| Compound | Symmetry | Case | Theory | Result |
|---|---|---|---|---|
| Mn8Ge | #139 | treated as non-magnetic | r²SCAN | atomic volume 11 A^3/atom |
| Al2Pd13 | #2 | - | r²SCAN | E_form of the lowest-energy stoichiometric antisite pair -0.04 eV |